First-principles data

When La6Cu3Ni (Amm2) (-0.5% strain applied along the [010] axis) is calculated with HSE12s+SOC, the density of states within about 0.2 eV of the Fermi level is 0.896 states/eV per atom, the energy relative to the unstrained cell is 0.120 meV/atom and the uniaxial stress, positive in tension is -0.242 GPa. When Pd2B (C2/m) is calculated with HSEsol, the density of states within about 0.2 eV of the Fermi level is 0.284 states/eV per atom. We ran GGA-PBEsol on BaMg4Ga2Pb (P4/mmm) and found that its density of states within about 0.2 eV of the Fermi level is 0.351 states/eV per atom, its shear modulus (Hill average) is 26.99 GPa, its Young's modulus (Hill average) is 66.13 GPa, its elastic constant C11 is 74.02 GPa, its elastic constant C12 is 21.09 GPa and its elastic constant C13 is 25.30 GPa. We ran GGA-PBEsol on InGa2N2As (Imm2) (-0.75% equibiaxial strain in (001)) and found that its density of states within about 0.2 eV of the Fermi level is 0.171 states/eV per atom, its energy relative to the unstrained cell is 0.772 meV/atom and its mean in-plane stress, positive in tension is -1.047 GPa.